DFT results

WTaGe2Si2 (space group P4mm); r²SCAN; density of electronic states g(E) within roughly 0.2 eV on either side of the Fermi level: 0.219 states/eV per atom